BKS (force field) gives the (100) surface of SiO2 (I41/amd) (3.5 Å film) a surface energy per unit area of 2.7 J/m². In the lab, SiO2 (phase not stated) shows a mean surface energy of 0.287 J/m² (surface free energy in vacuo).
PBEsol predicts that the (10-10) surface of wurtzite AlP (P63mc) (13.4 Å film) has a surface energy per unit area of 0.9 J/m².